DFT results

r²SCAN gives MgCdGe2As4 in I-4 (at 1 GPa) a minimum optical phonon frequency ω_min at the Γ point (imaginary modes negative) of 57.28 1/cm.

PBEsol gives Mo4 Nb1 Ti1 in P-3m1 an average volume per atom of 15.6 Å^3/atom.